Calculations on Ge replacing Ni in dinickel silicide (Pnma) (Ni site, Wyckoff 4c, nearest neighbor Si, dNN = 2.29 Å) with GGA-PBEsol (remark: not checked against measurements) yield a formation energy above that of the most favorable Ge site, at the Ni-rich extreme where the formation energy of a native defect falls to zero of 3.50 eV, a formation energy above that of the most favorable Ge site, at the Si-rich extreme where the formation energy of a native defect falls to zero of 0.24 eV and an E_f − E_f,min for Ge sites at mid-range chemical potentials of 1.87 eV. With optB88-vdW//rev-vdW-DF2, we obtain for the loss of one H atom from adsorbed C2H6 to the Si/Ti-terminated Ti5Si3(0001) surface, leaving C2H5* and H* (remark: not checked against measurements; the program warned about an electronic state) a reaction energy at infinite separation of the adsorbed species of -1.80 eV. With r²SCAN ΔSCF on r²SCAN+rVV10 geometries, we obtain for a surface Si atom (bonded to O and 2 C, and to O of the adsorbate; 1.4 Å below the adsorbate-free surface's top heavy atom) beside reacted CF3COOH (turned into C3H4F3O2 (with CH3 from the slab, on Si)) on α-cristobalite SiO2(101) slab terminated by 2.4 Me3SiO and 2.4 OH groups per nm² of surface (adsorbate coverage of 0.61 per nm²) (remark: its lab check passed, but had no case like this; one of several forms of this termination; other products may be lower) a BE(Si 2p3/2) relative to E_vac of the surface prior to adsorption (single-line experimental calibration) of 106.47 eV, a Si 2p3/2 binding energy shift relative to the substrate peak of -1.37 eV, an initial-state Si 2p3/2 chemical shift referenced to the substrate signal of -1.17 eV and a final-state component of the Si 2p3/2 CLS (referenced to the substrate line) of -0.20 eV. With PBEsol ΔSCF on r²SCAN+rVV10 geometries, we obtain for a surface Cu atom (bonded to 9 Cu, and to Si of the adsorbate; level with the adsorbate-free surface's top heavy atom; Cu-Cu 2.47 to 2.57 Å, Cu-adsorbate Si 2.27 Å) beside reacted SiHCl3 (split into Cl2HSi (on Cu) and Cl (on Cu)) on uncovered (111) face of copper (adsorbate coverage of 1.14 per nm²) (remark: its lab check passed, but had no case like this; other products may be lower) a Cu 2p3/2 core-electron binding energy (CEBE) from EF on a scale anchored to one measured line of 933.11 eV and a Cu 2p3/2 binding energy shift relative to the substrate peak of 0.30 eV. With optB88-vdW//r²SCAN+rVV10, we obtain for (2,4-dimethylpentadienyl)(ethylcyclopentadienyl)ruthenium adsorbed on a full inhibitor layer of (dimethylamino)trimethylsilane (bound by SiMe3(NMe2) → SiC5H14N* + ½ H2; 1.9 per nm²), less one molecule per cell, on bare Ru(0001) (1.57 nm² cell) (remark: not checked against measurements) an energy of molecular adsorption, with negative values meaning bound of -1.32 eV. Calculations on the reaction Ti(CH3CH(CH3)O)4(g) + 1/2 [AlCl3]2(g) + 7/2 H2(g) → TiAl(s) + 4 CH3CH(CH3)OH(g) + 3 HCl(g) with ωB97M-V with measured sublimation enthalpies and rev-vdW-DF2's formation energy of the solid (remark: this method missed its lab check) yield a 298 K reaction enthalpy of 6.56 eV. Calculations on the Ruddlesden-Popper phase Ba3Hf2O7 (film orientation: (001), biaxial strain: 0%, SG: I4/mmm) with DFT-LDA (remark: not checked against measurements) yield a theoretical band gap of 3.5 eV. Calculations on the reaction of Ti(OH)3(OTiF(OH)2) with HF in water to yield TiF2(OH)2 and Ti(OH)4 (non-ionized species at 1 mol·L⁻¹ in pure water, solvent not modeled explicitly) with LC-ωPBE-D3(BJ)/SMD//B3LYP-D4 (remark: checked against only a few measurements; the continuum hydrates HF too weakly) yield a free-energy change ΔG from reactants to products at 25 °C of -36.3 kJ/mol. Calculations on a C atom (bonded to 4 F) of intact adsorbed CF4 on bare m-HfO2(-111) surface (adsorbate coverage of 0.76 per nm²) with r²SCAN ΔSCF on r²SCAN+rVV10 geometries (remark: not checked against measurements) yield an initial-state component of the C 1s binding energy shift with respect to C coordinated by 4 F atoms in gaseous CF4 of 0.97 eV. Calculations on the reaction Cl* + PH3 → PH2* + HCl on Si(100)-(2×1), with one Cl on each dimer atom (1.18 nm² cell) with r²SCAN+rVV10 (remark: not checked against measurements) yield a reaction energy from the separated reactants to the separated products of 0.46 eV. Calculations on an isolated pair of neutral Rb and Re atoms (lowest electronic state found, relative to the separate atoms) with scalar-relativistic r²SCAN (remark: not checked against measurements; lacks spin-orbit coupling, which matters here) yield a two-body interaction energy at 3 Å separation of -0.424 eV. Calculations on a pair of neutral Li and I atoms in vacuum (state: lowest found, ratio: interaction energy / unscreened nuclear repulsion energy) with scalar-relativistic r²SCAN (remark: not checked against measurements) yield a Coulomb screening function at an internuclear distance of 0.35 Å of 0.142, a Coulomb screening function at an internuclear distance of 0.4 Å of 0.117, a Coulomb screening function at an internuclear distance of 0.45 Å of 0.0987, a Coulomb screening function at an internuclear distance of 0.5 Å of 0.0838, a Coulomb screening function at an internuclear distance of 0.6 Å of 0.0603 and a Coulomb screening function at an internuclear distance of 0.7 Å of 0.0430. Calculations on a vacant O site near the interface of SiO2 on both polar faces of GaN (5.9 Å inside the a-SiO2 layer, measured from interface 2 with the N-face (000-1) of GaN, site bonded to 2 Si atoms) with TASK (remark: one site in one model; shallow levels aren't counted; includes a wider rearrangement of the stack) yield a thermodynamically stable charge state for EF at the GaN valence band maximum of 2 e and a stable defect charge state at EF = EC of GaN of 0.00 e. With DD-PBE0 on r²SCAN+rVV10 geometries, we obtain for MgO:Be (rock salt, 2 Be_Mg in 16 f.u.) (one quasi-random cell, (111) film at 0% biaxial strain, space group Cm) (remark: not checked against measurements) a theoretical band gap of 7.8 eV. With optB88-vdW//r²SCAN+rVV10, we obtain for the reaction SiMe3(NMe2) → SiMe3* + NMe2* (opening one of the surface's Si-N bonds; SiMe3(NMe2) = (dimethylamino)trimethylsilane) on a-Si3N4 surface at coverages of 4.3 nm⁻² for F and 4.3 nm⁻² for NH (lateral cell area: 1.16 nm²) (remark: r2SCAN+rVV10 missed its lab check on barriers; its edge-sharing tetrahedra may be unusually reactive; one patch of a glass that a learned potential made; the saddle covers only part of the step; the slab has a lower form) an ETS − EIS, with the adsorbed state as initial state (IS) of 1.01 eV and a saddle-point energy relative to the isolated reactants of 0.10 eV. Calculations on V2GaC (P6_3/mmc) with RPBE + Boltzmann transport (remark: the same calculation in r2SCAN missed its lab check) yield a phonon-limited electrical resistivity along a at 295 K of 17.5 micro-ohm cm, a ρc(295 K), phonon-limited of 36.2 micro-ohm cm and a ρph,avg at 295 K (average over directions) of 21.1 micro-ohm cm.